According to ωB97X-D3(BJ), the gas-phase protolysis SiH(N(CH3)2)3 + PH3 → CH3N(CH3)Si(N(CH3)2)(PH2)N(CH3)CH3 + H2 has a Si-P distance (new bond in the first product) of 2.26 Å, a Si-P Mayer bond order (new bond in the first product) of 1.07, a Hirshfeld charge on the Si in the first product of 0.39 e, a H-H distance (new bond in the second product) of 0.76 Å and a H-H Mayer bond order (new bond in the second product) of 1.00.